{"compound": "Ti₈N₄O", "space_group": "No. 115", "system": "neutral missing titanium atom (next to 1 N and 2 O), 26 atoms per supercell", "method": "HSE", "electronic density of states near the Fermi level (within about 0.4 eV) [states/eV per atom]": 0.414}